ScCdRbSe₃ [P2₁/m, #11] | r2SCAN+rVV10 | conduction-band effective mass: 0.96 m_0